DFT results

According to DFT-PBE, orthorhombic FeCo2Ni [Cmmm, No. 65] (-0.5% biaxial strain in the (001) plane) has a density of states within about 0.2 eV of the Fermi level of 0.952 states/eV per atom, a mean Fermi velocity of 2.846 10⁵ m/s, a spin polarisation near the Fermi level of -68.21 %, a largest spin moment on one atom of 2.556 μB, an energy relative to the unstrained cell of 0.817 meV/atom and a mean in-plane stress, positive in tension of -1.837 GPa.

At the DFT-PBEsol level, Ta3Zn [Pmm2] (on the lattice of Hf3Zn) shows a density of states within about 0.2 eV of the Fermi level of 0.856 states/eV per atom and a mean Fermi velocity of 3.037 10⁵ m/s.

At the DFT-r2SCAN level, Al2TeS [Fmmm] shows a density of states within about 0.2 eV of the Fermi level of 0.102 states/eV per atom.

According to DFT-PBEsol, orthorhombic NbWCN [Pmma, No. 51] (-3% biaxial strain in the (001) plane) has a density of states within about 0.2 eV of the Fermi level of 0.225 states/eV per atom, an energy relative to the unstrained cell of 45.03 meV/atom and a mean in-plane stress, positive in tension of -24.07 GPa.

At the BLYP level, GaAl [P-3m1] shows a density of states within about 0.2 eV of the Fermi level of 0.403 states/eV per atom.

At the rSCAN level, NaBaNbBiO6 [F-43m] (at 12 GPa) shows a density of states within about 0.2 eV of the Fermi level of 0.154 states/eV per atom.

According to DFT (LDA), orthorhombic YGa3N4 [Cmmm, No. 65] (on the lattice of YSc3N4) (remark: doubtful) has a density of states within about 0.2 eV of the Fermi level of 0.133 states/eV per atom.

According to DFT-PBE, hexagonal Hf3GeSn2 [P-6m2, No. 187] has a density of states within about 0.2 eV of the Fermi level of 0.457 states/eV per atom.

At the DFT-PBE level, rhombohedral ordered Sn0.1Si0.4Ge0.5 [R3m, No. 160] (remark: doubtful: the k-mesh, or the interpolation on it, may be too coarse) shows a density of states within about 0.2 eV of the Fermi level of 0.066 states/eV per atom.

According to r²SCAN+rVV10, trigonal TaWS3Te [P3m1, No. 156] has a density of states within about 0.2 eV of the Fermi level of 0.414 states/eV per atom.

At the DFT-r2SCAN level, cubic Cs2TlNiF6 [Fm-3m, No. 225] shows a density of states within about 0.2 eV of the Fermi level of 0.222 states/eV per atom, a spin polarisation near the Fermi level of 99.79 % and a largest spin moment on one atom of 1.229 μB.

At the rev-vdW-DF2 level, a sheet of WTaS3Se shows a density of states within about 0.2 eV of the Fermi level of 0.489 states/eV per atom.